Calculated properties

Within PET-OMAD-S (machine-learned potential), MoRuN2 in P3m1 is found to have a lowest zone-centre optic mode frequency (negative when imaginary) of -185.5 cm⁻¹.